DFT results

1. hydroxylated monoclinic HfO2(001) surface (7.6 bridging OH/nm²), O atom (bonded to C, and to Hf of the surface; accepting an H bond from O) of intact adsorbed hexafluoroacetylacetone (enol), at a coverage of 0.95/nm²: r²SCAN ΔSCF on r²SCAN+rVV10 geometries (remark: its lab check passed, but had no case like this; at best metastable, as a reacted form is lower) O 1s BE (vs. E_vac of the adsorbate-free surface, one-point calibration to experiment) 536.53 eV, O 1s binding energy shift relative to the substrate peak 1.23 eV, O 1s XPS shift due to initial-state effects, measured from the substrate's own peak 0.40 eV, final-state (screening) contribution to the O 1s binding energy shift from the substrate line 0.83 eV
2. Al2O3 (amorphous, bare surface), surface O atom (bonded to 2 Al, and to Ti of the adsorbate; 0.2 Å above the adsorbate-free surface's top heavy atom) beside intact adsorbed TiCl4, at a coverage of 0.90/nm²: PBEsol ΔSCF on r²SCAN+rVV10 geometries (remark: its lab check passed, but had no case like this; one small patch, and a learned potential made the glass; at best metastable, as a reacted form is lower) O 1s BE (vs. E_vac of the adsorbate-free surface, one-point calibration to experiment) 536.85 eV, O 1s binding energy shift relative to the substrate peak -0.04 eV
3. SiO2(101) (α-cristobalite, single SiOH: 4.9 nm⁻²), O atom (in F4HO2W; bonded to H and O; donating an H bond to O) of the adsorbed product of the step O-WF5* + H2O2 → O-WF4(OOH)* + HF (earlier: WF6 binds at O-H and loses F as HF), at a coverage of 0.61/nm²: HSE06 ΔSCF on r²SCAN+rVV10 geometries (remark: its lab check passed, but had no case like this; the product may have lower forms; less sure, as electrons probably drifted into a level that the hole pulls down) O 1s BE (vs. E_vac of the adsorbate-free surface, one-point calibration to experiment) 539.76 eV, O 1s binding energy shift relative to the substrate peak 1.81 eV
4. clean bixbyite In2O3(111) surface, O atom (bonded to Mo) of intact adsorbed MoO2Cl2, at a coverage of 0.56/nm²: PBEsol ΔSCF on r²SCAN+rVV10 geometries (remark: its lab check passed, but had no case like this; at best metastable, as a reacted form is lower; less sure, as electrons probably drifted into a level that the hole pulls down) O 1s BE (vs. E_vac of the adsorbate-free surface, one-point calibration to experiment) 536.58 eV, O 1s binding energy shift relative to the substrate peak 1.47 eV